Calculated properties

Task: estimate the PBE result for monoclinic Si6CSnGe4 [Cm] (remark: doubtful: the cell and its end members may not have kept one structure).
Answer: energy of mixing ΔE_mix (reference states: Si6CSn5 and Si6CGe5, both in space group Cm) 17.38 meV/atom